Computed values

orthorhombic diantimony triselenide (space group Pnma), (100) biaxial strain, ε = -1% | DFT-LDA | harmonic average of the effective mass of holes over crystal directions 0.351 m_e | strain energy per atom 1.341 meV per atom | average in-plane stress (tensile positive) -0.828 GPa